{"formula": "Ta4CoNi", "sg": "F222", "xc": "HSE06 hybrid DFT", "remark": "doubtful: it includes the strain energy of another functional's geometry", "energy relative to the Cmme order [meV/atom]": -4.205}